{"compound": "VTiGe4", "space_group": "F222, orthorhombic", "system": "(001)-plane biaxial strain: +1.6%", "method": "r2SCAN", "near-Fermi-level density of states (DOS, window half-width ≈ 0.2 eV) [states/eV per atom]": 0.445, "total energy per atom referenced to zero strain [meV atom⁻¹]": 5.225, "average in-plane stress (tensile positive) [GPa]": 3.495}
{"compound": "BiNa2RbHg3As", "space_group": "P3m1, trigonal", "method": "PBEsol", "near-Fermi-level density of states (DOS, window half-width ≈ 0.2 eV) [states/eV per atom]": 0.337}
{"compound": "ZnIrCa2C", "space_group": "P4/mmm, tetragonal", "system": "at 5 GPa", "method": "PBEsol", "near-Fermi-level density of states (DOS, window half-width ≈ 0.2 eV) [states/eV per atom]": 0.452}
{"compound": "Pd4Co3Fe2", "space_group": "C2/m, monoclinic", "method": "r2SCAN", "near-Fermi-level density of states (DOS, window half-width ≈ 0.2 eV) [states/eV per atom]": 0.528, "spin polarisation in the vicinity of the Fermi level [%]": -60.72, "maximum site-projected spin moment [μ_B]": 3.307}
{"compound": "BaCu4As2", "space_group": "R-3m", "method": "PBEsol", "near-Fermi-level density of states (DOS, window half-width ≈ 0.2 eV) [states/eV per atom]": 0.281}
{"compound": "Sc2TeS", "space_group": "P4/mmm", "method": "WC", "near-Fermi-level density of states (DOS, window half-width ≈ 0.2 eV) [states/eV per atom]": 0.693, "average Fermi velocity [10⁵ m/s]": 5.436}
{"compound": "Fe2C", "space_group": "I4/mcm", "method": "rev-vdW-DF2", "near-Fermi-level density of states (DOS, window half-width ≈ 0.2 eV) [states/eV per atom]": 0.922, "spin polarisation in the vicinity of the Fermi level [%]": -31.31, "maximum site-projected spin moment [μ_B]": 1.655}
{"compound": "hcp Cr", "space_group": "P63/mmc", "method": "LDA", "near-Fermi-level density of states (DOS, window half-width ≈ 0.2 eV) [states/eV per atom]": 1.524, "average Fermi velocity [10⁵ m/s]": 3.382, "E − E_bcc [meV atom⁻¹]": 419.8}
{"compound": "Ni2P", "space_group": "I4/mcm", "system": "on the lattice of Ni2B", "method": "BEEF-vdW", "near-Fermi-level density of states (DOS, window half-width ≈ 0.2 eV) [states/eV per atom]": 0.322}
{"compound": "Zn2CdSTe2", "space_group": "C222, orthorhombic", "system": "biaxially strained by +2% in the (001) plane, cell otherwise fixed", "method": "PBEsol", "near-Fermi-level density of states (DOS, window half-width ≈ 0.2 eV) [states/eV per atom]": 0.025, "total energy per atom referenced to zero strain [meV atom⁻¹]": 7.132, "average in-plane stress (tensile positive) [GPa]": 2.278}
{"compound": "Cu2Y2Li", "space_group": "P4/mbm, tetragonal", "system": "at 4 GPa", "method": "HISS", "remark": "doubtful", "near-Fermi-level density of states (DOS, window half-width ≈ 0.2 eV) [states/eV per atom]": 0.689}
{"compound": "PdPtRu6", "space_group": "Fm-3m, cubic", "method": "LDA", "near-Fermi-level density of states (DOS, window half-width ≈ 0.2 eV) [states/eV per atom]": 1.032}
{"compound": "La4PSbAs2", "space_group": "Cmmm", "system": "-0.75% biaxial strain in the (001) plane", "method": "r2SCAN", "near-Fermi-level density of states (DOS, window half-width ≈ 0.2 eV) [states/eV per atom]": 0.056, "total energy per atom referenced to zero strain [meV atom⁻¹]": 1.473, "average in-plane stress (tensile positive) [GPa]": -1.001}
{"compound": "Bi5SiS4", "space_group": "I4/m, tetragonal", "method": "rMS-RPBEl", "near-Fermi-level density of states (DOS, window half-width ≈ 0.2 eV) [states/eV per atom]": 0.582}
{"compound": "cubic tantalum carbide", "method": "MS1", "near-Fermi-level density of states (DOS, window half-width ≈ 0.2 eV) [states/eV per atom]": 0.300, "average Fermi velocity [10⁵ m/s]": 9.920}
{"compound": "Ga4InP2N2Sb", "space_group": "Cm, monoclinic", "system": "at 2.5 GPa", "method": "BLYP", "near-Fermi-level density of states (DOS, window half-width ≈ 0.2 eV) [states/eV per atom]": 0.112}